DFT results

## ZnO (P63mc) with Ta on 2.08% of the Zn sites (8.8×10²⁰ cm⁻³), periodic array of neutral dopants, at the undoped r2SCAN lattice, site symmetry 3m, no spin-orbit coupling
TASK on r2SCAN geometries results
remark: the same calculation in HSE06 missed its lab check
Fermi level above the valence band edge: 3.206 eV
rise of the absorption edge: 1.258 eV
optical effective mass of the electrons: 0.507 m_e
unscreened plasma energy: 1.55 eV

## InAs (space group F-43m) doped with Se to 1.1×10²¹ cm⁻³ (6.25% substitution of As), periodic array of neutral dopants, at the undoped r2SCAN+rVV10 lattice, no spin-orbit coupling
TASK on r2SCAN geometries results
remark: the same calculation in HSE06 missed its lab check; the sampled k-points may miss some valleys
Fermi level above the valence band edge: 2.014 eV
rise of the absorption edge: 1.498 eV
optical effective mass of the electrons: 0.272 m_e
unscreened plasma energy: 2.37 eV

## monoclinic β-Ga₂O₃ (C2/m) with 8.33% of the Ga atoms replaced by Sn (3.2×10²¹ cm⁻³), periodic array of neutral dopants, site beside 6 O, at the undoped r2SCAN lattice, site symmetry m, no spin-orbit coupling
LAK on r2SCAN geometries results
remark: the same calculation in HSE06 missed its lab check; the Fermi level is uncertain
Fermi level above the valence band edge: 4.957 eV
rise of the absorption edge: 1.724 eV

## crystalline InGaZnO₄ (R3m) containing 7.7×10²⁰ cm⁻³ of substitutional Zr on 6.25% of the In positions, crystal with Ga and Zn in separate layers, periodic array of neutral dopants, at the undoped r2SCAN lattice, no spin-orbit coupling
DFT (r2SCAN) results
remark: the same calculation in HSE06 missed its lab check
Fermi level above the valence band edge: 2.761 eV
rise of the absorption edge: 1.020 eV
optical effective mass of the electrons: 0.394 m_e
unscreened plasma energy: 1.64 eV

## Si (Fd-3m) doped with 1.56 at.% substitutional As (7.7×10²⁰ cm⁻³), periodic array of neutral dopants, at the undoped r2SCAN lattice, no spin-orbit coupling
DFT (r2SCAN) results
remark: the same calculation in HSE06 missed its lab check
Fermi level above the valence band edge: 0.990 eV
optical effective mass of the electrons: 0.370 m_e
unscreened plasma energy: 1.70 eV

## heavily doped InGaZnO₄ (R3m) in which 3.1×10²¹ zirconium atoms per cm³ replace 25% of the indium atoms, crystal with Ga and Zn in separate layers, periodic array of neutral dopants, at the undoped r2SCAN lattice, no spin-orbit coupling
TASK on r2SCAN geometries results
remark: the same calculation in HSE06 missed its lab check; the Fermi level is uncertain
Fermi level above the valence band edge: 4.474 eV
rise of the absorption edge: 1.812 eV

## N-doped 4H-SiC (P6₃mc, 1.56% of C sites substituted, 7.6×10²⁰ cm⁻³), periodic array of neutral dopants, site beside 4 Si (quasi-cubic), at the undoped r2SCAN lattice, site symmetry 3m, no spin-orbit coupling
LAK on r2SCAN geometries results
remark: the same calculation in HSE06 missed its lab check; another form is close in energy, and other methods may prefer it; the Fermi level is uncertain
Fermi level above the valence band edge: 3.225 eV

## As-doped 3C-SiC (F-43m) with 3.7% of the C sites substituted (1.8×10²¹ cm⁻³), periodic array of neutral dopants, at the undoped r2SCAN lattice, no spin-orbit coupling
HSE06 on r2SCAN geometries results
remark: this method missed its lab check
Fermi level above the valence band edge: 2.591 eV
optical effective mass of the electrons: 0.363 m_e
unscreened plasma energy: 2.61 eV

## In₂O₃:Si (Ia-3, 6.25% of In sites, [Si] = 1.9×10²¹ cm⁻³), periodic array of neutral dopants, site beside 6 O, at the undoped r2SCAN lattice, site symmetry -3, no spin-orbit coupling
TASK on r2SCAN geometries results
remark: the same calculation in HSE06 missed its lab check; another form is close in energy, and other methods may prefer it
Fermi level above the valence band edge: 4.061 eV
rise of the absorption edge: 1.426 eV
optical effective mass of the electrons: 0.475 m_e
unscreened plasma energy: 2.35 eV

## GaAs (F-43m) with Si on 3.7% of the Ga sites (8.1×10²⁰ cm⁻³), periodic array of neutral dopants, at the undoped r2SCAN lattice, no spin-orbit coupling
LAK on r2SCAN geometries results
remark: the same calculation in HSE06 missed its lab check; the sampled k-points may miss some valleys
Fermi level above the valence band edge: 1.933 eV
rise of the absorption edge: 0.562 eV
optical effective mass of the electrons: 0.219 m_e
unscreened plasma energy: 2.26 eV

## monoclinic β-Ga₂O₃ (C2/m) with 8.33% of the Ga atoms replaced by Zr (3.2×10²¹ cm⁻³), periodic array of neutral dopants, site beside 6 O, at the undoped r2SCAN lattice, no spin-orbit coupling
LAK on r2SCAN geometries results
remark: the same calculation in HSE06 missed its lab check; the Fermi level is uncertain
Fermi level above the valence band edge: 5.175 eV
rise of the absorption edge: 1.942 eV

## P-doped 4H-SiC (P6₃mc, 0.781% of Si sites substituted, 3.8×10²⁰ cm⁻³), periodic array of neutral dopants, site beside 4 C (quasi-cubic), at the undoped r2SCAN lattice, site symmetry 3m, no spin-orbit coupling
DFT (r2SCAN) results
remark: the same calculation in HSE06 missed its lab check; another form is close in energy, and other methods may prefer it
Fermi level above the valence band edge: 2.796 eV
optical effective mass of the electrons: 0.412 m_e
unscreened plasma energy: 1.12 eV

## Ge:Te (Fd-3m, 3.12 at.% substitutional, N_Te = 1.4×10²¹ cm⁻³), periodic array of neutral dopants, at the undoped r2SCAN lattice, no spin-orbit coupling, conduction band edge taken at L
HSE06 on r2SCAN geometries results
remark: this method missed its lab check; the sampled k-points may miss some valleys
Fermi level above the valence band edge: 1.276 eV
rise of the absorption edge: 0.639 eV
optical effective mass of the electrons: 0.239 m_e
unscreened plasma energy: 3.97 eV

## InP (F-43m) with S on 3.7% of the P sites (7.3×10²⁰ cm⁻³), periodic array of neutral dopants, at the undoped r2SCAN+rVV10 lattice, no spin-orbit coupling
DFT (r2SCAN) results
remark: the same calculation in HSE06 missed its lab check; the Fermi level is uncertain; the sampled k-points may miss some valleys
Fermi level above the valence band edge: 2.016 eV
rise of the absorption edge: 1.027 eV

## In2O3 (Ia-3) with Zr on 6.25% of the In sites (1.9×10²¹ cm⁻³), periodic array of neutral dopants, site beside 6 O, at the undoped r2SCAN lattice, site symmetry 2, no spin-orbit coupling
LAK on r2SCAN geometries results
remark: the same calculation in HSE06 missed its lab check; another form is close in energy, and other methods may prefer it
Fermi level above the valence band edge: 3.676 eV
rise of the absorption edge: 1.786 eV
optical effective mass of the electrons: 0.485 m_e
unscreened plasma energy: 2.33 eV

## heavily Ge-doped ZnO (P6₃mc) at a doping level of 8.8×10²⁰ cm⁻³ (2.08% of Zn replaced), periodic array of neutral dopants, at the undoped r2SCAN lattice, no spin-orbit coupling
HSE06 on r2SCAN geometries results
remark: this method missed its lab check; the Fermi level is uncertain
Fermi level above the valence band edge: 3.749 eV
rise of the absorption edge: 1.424 eV